Calculated properties

At the r2SCAN level, SrZnZr<sub>2</sub>N<sub>4</sub> [Cmcm, #63] shows a phonon cutoff frequency of 778 cm⁻¹, a frequency of the uppermost LO branch as q → 0 of 778 cm⁻¹, a mean vibrational frequency of 323 cm⁻¹, a first-moment Debye temperature of 620 K, a largest phonon band gap of 0 cm⁻¹ and a zero-point vibrational energy of 60.1 meV/atom.
At the r²SCAN+U level, Na<sub>3</sub>CoO<sub>3</sub> [P-1, #2] shows an average Na vibrational frequency ω<sub>av</sub> of 203 cm⁻¹, an average Co vibrational frequency ω<sub>av</sub> of 258 cm⁻¹ and an average O vibrational frequency ω<sub>av</sub> of 376 cm⁻¹.
At the r2SCAN level, ordered Ga<sub>0.5</sub>Al<sub>0.5</sub>N [P3m1, #156] shows a dE_g/dT due to thermal expansion at 300 K of -0.09 meV/K, a band gap shift due to zero-point lattice expansion of -63 meV and a band gap shift at 300 K due to zero-point and thermal lattice expansion of -74 meV.
According to r2SCAN, Hf6Co23 [Fm-3m] has a vib. free energy (50 K) of 36 meV/atom, a vib. free energy (100 K) of 33 meV/atom, a vib. free energy (200 K) of 17 meV/atom, a vib. free energy (298 K) of -9 meV/atom, a vib. free energy (600 K) of -131 meV/atom and a vib. free energy (1000 K) of -351 meV/atom.
According to r2SCAN, Nb<sub>3</sub>Ga<sub>2</sub> [P4/mbm, #127] has a dν/dP of the highest-wavenumber mode of 3.0 cm-1/GPa, a Grueneisen coefficient of the highest-lying vibrational mode of 1.71, a lowest mode Grüneisen parameter γ<sub>i</sub>, excluding modes below 50 cm-1 of 1.2 and an elastic bulk modulus of 178 GPa.
At the r²SCAN with spin–orbit coupling level, n-type carriers in Y<sub>3</sub>AlO<sub>6</sub> [R-3, #148] shows a Seebeck coefficient at 900 K and a carrier concentration of 1e+18 cm⁻³ of -798 μV K⁻¹, a Seebeck coefficient at 900 K and a carrier concentration of 1e+19 cm⁻³ of -600 μV K⁻¹, a Seebeck coefficient at 900 K and a carrier concentration of 1e+20 cm⁻³ of -402 μV K⁻¹ and a Seebeck coefficient at 900 K and a carrier concentration of 1e+21 cm⁻³ of -204 μV K⁻¹.
At the HSE06 with spin–orbit coupling level, n-type carriers in Sn<sub>3</sub>S<sub>4</sub> [C2/m, #12] shows a Seebeck coefficient at 600 K and a carrier concentration of 1e+18 cm⁻³ of -435 μV K⁻¹, a Seebeck coefficient at 600 K and a carrier concentration of 1e+19 cm⁻³ of -243 μV K⁻¹, a Seebeck coefficient at 600 K and a carrier concentration of 1e+20 cm⁻³ of -112 μV K⁻¹ and a Seebeck coefficient at 600 K and a carrier concentration of 1e+21 cm⁻³ of -90 μV K⁻¹.
At the HSE06 with spin–orbit coupling level, n-type carriers in CuPt-ordered In<sub>0.5</sub>Ga<sub>0.5</sub>As [R3m, #160] shows a Seebeck coefficient at 600 K and a carrier concentration of 1e+18 cm⁻³ of -205 μV K⁻¹ and a Seebeck coefficient at 600 K and a carrier concentration of 1e+19 cm⁻³ of -82 μV K⁻¹.